First-principles data

Within rev-vdW-DF2, the point defect v_Zn⁰ (next to 1 Al and 1 Zn) in Sr3Zn3Al in P-1 (supercell of 28 atoms) is found to have a mean density of states in a window of roughly ±0.4 eV centred on E_F of 0.746 states/eV per atom.
HfNb2AlC2 in P63/mmc was studied in HSE06 hybrid DFT, where its mean density of states in a window of roughly ±0.4 eV centred on E_F equals 0.250 states/eV per atom.
Within optB86b-vdW, güggenite (MgCu2O3) is found to have a mean density of states in a window of roughly ±0.4 eV centred on E_F of 0.360 states/eV per atom.
Within HSE06 hybrid DFT, the point defect Ti_Nb⁰ in HfTi2NbN4 in P4mm (supercell of 32 atoms) is found to have a mean density of states in a window of roughly ±0.4 eV centred on E_F of 0.332 states/eV per atom.
Li substituting for Ag in La2NiAgZn in P21/m (25% Li) was studied in HSE06 hybrid DFT, where its mean density of states in a window of roughly ±0.4 eV centred on E_F equals 0.614 states/eV per atom.
TaMoS3Se in P-3m1 was studied in optB88-vdW, where its mean density of states in a window of roughly ±0.4 eV centred on E_F equals 0.333 states/eV per atom.
ZrIr6Al5 in Cmmm was studied in r2SCAN meta-GGA, where its mean density of states in a window of roughly ±0.4 eV centred on E_F equals 0.259 states/eV per atom.
Within vdW-DF-cx, a neutral N interstitial in Fe6GaGe in P-6m2 (24-atom cell) is found to have a mean density of states in a window of roughly ±0.4 eV centred on E_F of 0.882 states/eV per atom, a spin polarization P close to the Fermi level of -28.06 %, a total spin moment m_s of the cell of 36.13 μ_B and a highest spin moment of any atom of 2.246 μ_B.
The point defect Ga_Al in L12 titanium trialuminide (substituted fraction x = 1/48) was studied in HSE06 hybrid DFT, where its mean density of states in a window of roughly ±0.4 eV centred on E_F equals 0.429 states/eV per atom.
The point defect v_Sr⁰ in SrZn2GeSi in I4mm (supercell of 25 atoms) was studied in r2SCAN meta-GGA, where its mean density of states in a window of roughly ±0.4 eV centred on E_F equals 0.200 states/eV per atom.
Within HSE06 hybrid DFT, the point defect C_i⁰ in Ti2In in P63/mmc (supercell of 36 atoms) is found to have a mean density of states in a window of roughly ±0.4 eV centred on E_F of 0.694 states/eV per atom.
Within r2SCAN meta-GGA, the point defect Ca_Mg (site 2 of 2) in Mg4ScSe5 in I4/mmm (substituted fraction x = 1/20) is found to have a mean density of states in a window of roughly ±0.4 eV centred on E_F of 0.216 states/eV per atom.
Within DFT (PBEsol), HfCrAl4 in Pmma is found to have a mean density of states in a window of roughly ±0.4 eV centred on E_F of 0.569 states/eV per atom, a spin polarization P close to the Fermi level of -7.87 % and a highest spin moment of any atom of 0.986 μ_B.
Within r2SCAN meta-GGA, the point defect N_i⁰ in CaCu4In in F-43m (supercell of 24 atoms) is found to have a mean density of states in a window of roughly ±0.4 eV centred on E_F of 0.375 states/eV per atom.
YIrSn in Pnma was studied in TM, where its mean density of states in a window of roughly ±0.4 eV centred on E_F equals 0.556 states/eV per atom.
A neutral Al vacancy in Sr3AlO in Pm-3m (40-atom cell) was studied in LDA (VWN), where its mean density of states in a window of roughly ±0.4 eV centred on E_F equals 0.590 states/eV per atom.